With r²SCAN, we obtain for Mn2CoGeC (P4/mmm) a density of 6.99 g/cm3, a signed distance to the hull of all other phases (positive above) of 199 meV/atom, a cohesive energy (E_coh) of 4.51 eV atom⁻¹ and a total density of states (TDOS) at EF of 0.82 per eV per atom.
Calculations on BaIr2O5 (Imma) with r2SCANh yield a density of 9.29 g/cm3.
With the RPA on formation and cohesion (on r2SCAN's orbitals), we obtain for antifluorite Be2C an E_f (RPA) of -0.37 eV atom⁻¹ and a cohesive energy in the random-phase approximation of 4.86 eV atom⁻¹. As measured, Be2C (Fm-3m) has a formation enthalpy of -28 kcal/mol (cubic) and a cohesive energy of 5.12 eV per atom (cubic, atomization energy from thermochemical data at 298 K).
With r²SCAN, we obtain for the (311) surface of D03 Fe3Ga (Fm-3m) a surface energy γ of 1.92 J m-2.